Calculated properties

single interstitial Ga atom in a-ZrO2, mean over cells' lowest sites / PBEsol on r2SCAN geometries (remark: not checked against measurements; a learned potential made the glass; a charge between them is left out, as it didn't stay on the guest) / ε(+/3+) − Ev 2.62 eV
silicon-I, complex formed by interstitial Na and substitutional Pt, in its lowest form at each charge / DD-r2SCAN (remark: the spin is unsure) / ε(0/+) − Ev 0.51 eV / pressure dependence of the (+1/0) level above EV, d(ET − EV)/dP 0 meV/GPa / linear pressure coefficient of E_CBM − ε(+1/0) -17 meV/GPa
beta-silicon nitride in P63/m, complex formed by substitutional C on the Si site and substitutional Al on the Si site, net spin 1 μB at charge -2 and 0 μB at charge -3 / HISS (remark: the pair isn't bound at some charges; this method missed its lab check) / ε(3-/2-) − Ev 5.29 eV / Ec − ε(3-/2-) 1.34 eV
diamond-cubic germanium in Fd-3m, complex formed by substitutional Bi and substitutional Bi, in its lowest form at each charge / HSE06 (remark: the pair may not be bound) / ε(0/2+) − Ev 0.43 eV / pressure dependence of the (+2/0) level above EV, d(ET − EV)/dP -12 meV/GPa / linear pressure coefficient of E_CBM − ε(+2/0) 62 meV/GPa
bixbyite dysprosia, interstitial Ni / r2SCAN with HSE06 band edges (remark: a lower state may be missing; less sure for a partly filled d or f shell; the host's gap may be too narrow) / ε(2+/3+) − Ev 0.63 eV / Ec − ε(2+/3+) 4.82 eV / ε(+/2+) − Ev 2.75 eV / Ec − ε(+/2+) 2.70 eV / ε(0/+) − Ev 3.35 eV / Ec − ε(0/+) 2.10 eV
tetragonal magnesium fluoride, substitutional Br on the F site / DD-RSH-CAM (remark: an unsure finite-size correction; the carriers may be the host's own; a charge may not be stable; the host's gap may be too wide) / ε(4+/5+) − Ev 1.43 eV / Ec − ε(4+/5+) 12.79 eV
m-hafnia, complex formed by interstitial H and substitutional W on the Hf site, net spin 2 μB at charge +1 and 1 μB at charge 0, in a metastable form at charge +1 / HISS (remark: this method missed its lab check) / ε(0/+) − Ev 4.20 eV / Ec − ε(0/+) 2.38 eV
α-quartz SiO2 in P3221, interstitial B, net spin 0 μB at charge -1 and 1 μB at charge -2, in a metastable form at charge -2 / DD-r2SCAN / ε(2-/-) − Ev 9.33 eV / Ec − ε(2-/-) 1.25 eV
monoclinic zirconium dioxide in P21/c, substitutional Mo on the Zr site, in its lowest form at each charge / DD-r2SCAN (remark: not checked against measurements) / ε(0/+) − Ev 2.92 eV / pressure dependence of the (+1/0) level above EV, d(ET − EV)/dP 14 meV/GPa / linear pressure coefficient of E_CBM − ε(+1/0) -12 meV/GPa
an extra Rh atom in amorphous GeO2, mean over cells' lowest sites / r2SCAN+rVV10 on r2SCAN geometries (remark: not checked against measurements; a learned potential made the glass) / ε(2+/3+) − Ev 0.29 eV / ε(+/2+) − Ev 1.43 eV / ε(0/+) − Ev 2.48 eV / ε(-/0) − Ev 3.39 eV
wurtzite CdS in P63mc, I on S's site / DD-RSH-CAM + a hydrogenic model with r2SCAN's band mass (remark: this method missed its lab check) / ε(0/+) − Ev 2.78 eV / Ec − ε(0/+) 0.03 eV; vs observed: CdS (P63mc): defect level below the conduction band = 32.1 meV (for I, donor, S site)
wurtzite GaN in P63mc, F on N's site next to Sc on Ga's site, in its lowest form at each charge / HSE06 (remark: not checked against measurements) / ε(0/2+) − Ev 2.59 eV / pressure dependence of the (+2/0) level above EV, d(ET − EV)/dP -5 meV/GPa / linear pressure coefficient of E_CBM − ε(+2/0) 43 meV/GPa